DFT results

| Formula | Space group | Functional | Result |
|---|---|---|---|
| NaPuP<sub>2</sub>O<sub>8</sub> | C2/m | r²SCAN | μ<sub>0M</sub> 0.20 T |
| MoTe<sub>2</sub> | P-6m2, No. 187 | r2SCAN+rVV10 | E(VB) − E(VB−1) 0.06 eV |
| Rb<sub>2</sub>LaF<sub>6</sub> | P-62m, No. 189 | r²SCAN | V<sub>zz</sub> at the Rb nucleus 5.00 ×10²¹ V/m²; Rb quadrupolar asymmetry parameter η<sub>Q</sub> 0.00; magnitude of C<sub>Q</sub>(Rb) 16.1 MHz; highest zero-field quadrupole resonance frequency of the Rb nuclei 8.06 MHz; V<sub>zz</sub> at the La nucleus -5.85 ×10²¹ V/m²; La quadrupolar asymmetry parameter η<sub>Q</sub> 0.00 |
| Sr<sub>3</sub>Mg<sub>8</sub>Zn | R3m, No. 160 | r²SCAN | volume per atom 29.1 A^3/atom |
| HfTcRhSn | F-43m, No. 216 | r²SCAN | number of 5s electrons per tin atom in filled states 1.2; Sn 5s-band center vs. E<sub>F</sub> (occupied states) -9.25 eV; number of 5p electrons per tin atom in filled states 2.7; Sn 5p-band center vs. E<sub>F</sub> (occupied states) -4.57 eV |
| C<sub>2</sub>H<sub>8</sub>AgAsF<sub>6</sub>N<sub>2</sub> | Pnma, No. 62 | r2SCAN+rVV10 | V<sub>zz</sub> at the Ag nucleus -25.3 ×10²¹ V/m²; Ag quadrupolar asymmetry parameter η<sub>Q</sub> 0.09; V<sub>zz</sub> at the C nucleus 2.63 ×10²¹ V/m²; C quadrupolar asymmetry parameter η<sub>Q</sub> 0.30; V<sub>zz</sub> at the As nucleus -0.84 ×10²¹ V/m²; As quadrupolar asymmetry parameter η<sub>Q</sub> 0.05 |
| Gd<sub>2</sub>Mo<sub>2</sub>C<sub>3</sub> | C2/m, No. 12 | r²SCAN | average atomic basin volume of gadolinium from Bader analysis 16.7 Å3; average atomic basin volume of molybdenum from Bader analysis 16.6 Å3; average atomic basin volume of carbon from Bader analysis 13.1 Å3 |
| Tl<sub>3</sub>Mn<sub>2</sub>GeCl<sub>9</sub> | P-3m1, No. 164 | r2SCAN+U+rVV10 | largest on-site spin moment (sphere-integrated) 4.42 μ_B |